First-principles data

With r2SCAN+rVV10//rev-vdW-DF2, we obtain for the reaction CH3CH(CH2)NCHCH* → CH3CH(CH)NCHCH* + H* on Ni/Si-terminated NiSi(010) (axes b < a < c) (remark: the same calculation in rev-vdW-DF2 missed its lab check) an activation barrier from the adsorbed reactant of 1.37 eV.
Calculations on the reaction Ru(CH3NC(CH3)NCH2)(Me-amd)* → Ru(Me-amd)* + CH3NC(CH3)NCH2* on Ru(10-15) (Me-amd: N,N'-dimethylacetamidinate) with optB88-vdW//rev-vdW-DF2 (remark: the same calculation in rev-vdW-DF2 missed its lab check) yield an activation barrier from the adsorbed reactant of 0.19 eV.